Calculated properties

Calculations on the (0 1 0) Ba3TcO6 surface (C2/m, No. 12) (12.0 Å thin film) with GGA-PBEsol yield a γ_surf of 0.62 J m⁻². Calculations on Ti2TaCo8Al (Pmm2, No. 25) with r²SCAN (remark: doubtful: two programs disagree under PBEsol) yield a spin polarization around the Fermi energy of -30.97 %. Calculations on the point defect Ga_Rh in CaRhN (P42/mmc, No. 131) (1-in-8 replacement) with AM05 yield an electronic density of states near the Fermi level (within about 0.4 eV) of 0.446 states/eV per atom. With MACE-MPA-0 (machine-learned potential), we obtain for Ta2MnFe (P4/mmm, No. 123) (remark: without LO-TO splitting) a top zone-centre optical mode of 255 cm⁻¹. With r²SCAN, we obtain for the neutral point defect Cr_Zn in CrCo2Zn2 (I4/mmm, No. 139) (25-atom cell, μi = μi(pure element)) (remark: doubtful: the cells may be in different spin or electronic states, so their differences needn't come from the stated change) a defect formation energy of 0.34 eV. Calculations on a neutral Mg vacancy (12-fold site) in Ba2Mg17 (R-3m) (38-atom cell, Ba-rich) with mBEEF (remark: doubtful: it includes the strain energy of another functional's geometry) yield a defect formation energy of 0.95 eV. Calculations on the point defect Ni_Pt (next to 6 Cu, 2 In and 4 Pt) in Pt3Cu2In (C2/m, No. 12) (1-in-18 replacement) with WC yield an electronic density of states near the Fermi level (within about 0.4 eV) of 0.439 states/eV per atom. With r²SCAN, we obtain for the point defect O_N in Hf2GeN (P63/mmc, No. 194) (1-in-8 replacement) a lattice parameter a of 3.249 Å, a c lattice constant of 13.28 Å, a mean distance between the dopant and its 6 nearest neighbours of 2.293 Å and a change in cell volume per atom of 0.030 %. With HSE, we obtain for the point defect Y_W in omega-WB2 (with 6.25% yttrium) an electronic density of states near the Fermi level (within about 0.4 eV) of 0.214 states/eV per atom. With r²SCAN, we obtain for the (11-20) Ca2SF2 surface (P-3m1, No. 164) (9.7 Å thin film) a computed energy band gap of 3.56 eV. With r²SCAN+SOC, we obtain for the point defect Hf_Sc in ScRhCu4 (F-43m, No. 216) (1-in-4 replacement) a ΔE_sub of 0.00 eV. Calculations on the (010) surface of ScNbCo2Sb2 (Pmn21) (8.4 Å film) with r²SCAN+rVV10 yield a conduction band minimum below the vacuum level of 4.23 eV. Calculations on the (010) surface of Ba2SeTe (Pmmn) (16.9 Å film) with r²SCAN yield a conduction band minimum below the vacuum level of 2.35 eV. Calculations on an isolated sheet of CaPb2Br6 (C2/m, No. 12) (1 monolayer) with sX-LDA yield an ionization potential (IP) of 7.69 eV. Calculations on CsYMnBr6 (P312) with EV93 (remark: doubtful) yield an orientationally averaged effective hole mass (harmonic average) of 4.757 mₑ. With optPBE-vdW, we obtain for an isolated sheet of YClBr2 (C2/m, No. 12) (2-layer slab) a computed minimum direct band gap of 4.068 eV. Calculations on the neutral point defect V_Zr (next to 2 In and 10 Zr) in Zr7In (Fm-3m, No. 225) (32-atom host supercell) with SOGGA11 yield an electronic density of states near the Fermi level (within about 0.4 eV) of 1.421 states/eV per atom. With PET-OMat-S (machine-learned potential), we obtain for WPtAu (P4/nmm, No. 129) a lowest zone-center optical phonon frequency (negative if imaginary) of 31.96 cm⁻¹. With SOGGA11, we obtain for a neutral H interstitial in CaZn (Cmcm) (24-atom cell, Ca-rich) (remark: doubtful: it includes the strain energy of another functional's geometry) a defect formation energy of 0.00 eV. With r²SCAN, we obtain for the point defect Sn_Sb in RaCdSbF (P4/nmm, No. 129) (1-in-8 replacement) a ΔE_sub of 1.04 eV. Calculations on the neutral point defect Ta_Mo (8-fold site) in Ta3WMo4 (P4/mmm, No. 123) (32-atom host supercell) with GGA-PBEsol yield an electronic density of states near the Fermi level (within about 0.4 eV) of 0.588 states/eV per atom. With vdW-DF-cx, we obtain for Zr3Ti2Pt (Cmmm, No. 65) an electronic density of states near the Fermi level (within about 0.4 eV) of 1.218 states/eV per atom. With mBEEF, we obtain for P substituting for S (next to 3 Sn) in HfSnS2Se2 (C2/m) (1 in 8) (remark: doubtful) a net spin magnetic moment per cell of 1 Bohr magnetons and a highest spin magnetic moment among all atomic sites of 0.211 Bohr magnetons. With GGA-PBEsol, we obtain for Hg substituting for Al (6-fold site) in Nb6Al7 (R-3m) (1 in 28) an electronic density of states near the Fermi level (within about 0.4 eV) of 0.573 states/eV per atom. With HSE, we obtain for the neutral point defect Fe_Cu in Sr3Cu2Fe2As4 (P-3m1, No. 164) (33-atom cell, μi = μi(pure element)) (remark: doubtful: it includes the strain energy of another functional's geometry) a defect formation energy of 0.54 eV. Calculations on Zn5HgTe6 (P31m, No. 157) with Stillinger-Weber (force field) yield a polycrystalline shear modulus in the Voigt-Reuss-Hill approximation of 19.25 GPa, a Hill-averaged Young's modulus of 51.25 GPa, a highest phonon frequency at q = 0 for the cell used in the calculation of 275.5 cm⁻¹, an enthalpy of mixing ΔH_mix from the P63mc end members ZnTe and HgTe of 3.531 meV per atom, a polycrystalline Poisson's ratio ν (Hill average) of 0.332 and a polycrystalline P-wave velocity of 3.530 km s⁻¹. With rVV10, we obtain for Nb2S9 (P-1, No. 2) an E_f of -0.70 eV/atom. Calculations on In substituting for Mg (next to 8 Mg) in Mg14YSc (P4/mmm) (7.14% In) with HSE yield an electronic density of states near the Fermi level (within about 0.4 eV) of 0.420 states/eV per atom. Calculations on La6CuSe5 (C2/m) with PET-OMat-S (machine-learned potential) yield an E_f of -1.66 eV/atom. With HISS, we obtain for the (1 1 0) TaMo2 surface (P4/mmm, No. 123) (4.5 Å thin film) an electronic density of states near the Fermi level (within about 0.2 eV) of 0.843 states/eV per atom. Calculations on MgGeN2 (P21/c) with GGA-PBEsol yield a lowest zone-center optical phonon frequency (negative if imaginary) of 119.7 cm⁻¹, a direction-averaged optical dielectric constant of 4.810 and an orientationally averaged refractive index in the long-wavelength limit of 2.193. Calculations on a neutral Sn interstitial in SnGe2SiSe8 (P-4) (48-atom cell) with HSE yield a computed largest Eg near the Fermi energy of 1.955 eV and a computed energy of the lowest unoccupied state relative to the highest occupied state of 1.955 eV.